BaAgTeF (space group P4/nmm, #129) by DFT (LDA) => lowest optical phonon at the zone centre (negative if imaginary) 30.67 cm⁻¹, mean electronic relative permittivity 6.824, long-wavelength refractive index (mean over directions) 2.612
NbSnS4 (space group Cmmm, #65) by MACE-MPA-0 (machine-learned potential) => lowest optical phonon at the zone centre (negative if imaginary) -59.37 cm⁻¹
Cd3SeTe2 (space group P3m1, #156) by bond-order (force field) => lowest optical phonon at the zone centre (negative if imaginary) 41.09 cm⁻¹
Ba2RuNbO6 (space group P4/mmm, #123) by SevenNet-l3i5 (machine-learned potential) => lowest optical phonon at the zone centre (negative if imaginary) 82.80 cm⁻¹